Ru(0001) with 8.9 O per nm² on its terrace, etch step *RuO2 + *O → RuO3(g) (the Ru is an adatom, and takes O from the terrace), 1.01 nm² cell
functional: transition-state theory on r²SCAN+rVV10
remark: not checked against measurements; the products lie above the transition state
log10 of the rate constant of crossing the barrier in s⁻¹ (25 °C): 4.2
log10 of the rate constant of crossing the barrier in s⁻¹ (250 °C): 8.1
log10 of the rate constant of crossing the barrier in s⁻¹ (600 °C): 10.1

H/Ge(001)-(2×1), H-covered everywhere but the reaction site, reaction Br* + H* → HBr(g) (recombinative desorption) at the two atoms of one dimer (Ge-Br and Ge-H), surface cell area 2.56 nm²
functional: transition-state theory on HSE06-D3(BJ)//r²SCAN+rVV10
remark: r2SCAN+rVV10 missed its lab check on barriers; the products lie above the transition state; the saddle may be that of another motion
log10 of the rate constant of crossing the barrier in s⁻¹ (300 °C): -2.7
log10 of the rate constant of crossing the barrier in s⁻¹ (400 °C): -0.2
log10 of the rate constant of crossing the barrier in s⁻¹ (500 °C): 1.7